Computed values

formula	space group	case	theory	result
sillimanite (Al2SiO5)	-	+1.5% biaxial strain in the (100) plane	rigid-ion Morse (force field)	strain-induced change in total energy 4.404 meV per atom; mean in-plane normal stress in the tension-positive convention 4.627 GPa
Mn2Ni4InGa	R-3m	-2.4% uniaxial strain along [1-100]	PET-OMat-S (machine-learned potential)	strain-induced change in total energy 1.021 meV per atom; axial stress under uniaxial loading (tensile positive) -1.607 GPa